DFT results

## Ir growth on Ir(211) by thermal ALD with alternating Ir(CH2CHCHCH2)Cp and H₂O pulses, doses: 10 Pa for 2 s then 100 Pa for 10 s, with 5 s purges
a mean-field microkinetic model on RPBE//rev-vdW-DF2 (worse than guessing on published processes) results
remark: this model missed its lab check; every site acts as a step edge in the model; the precursor already loosens a ligand as it lands; the model has no sink for the precursor's carbon, so any that stays limits growth; self-limited growth
net Ir growth per cycle (300 °C): 8.9 atoms/nm²
net Ir growth per cycle (400 °C): 4.2 atoms/nm²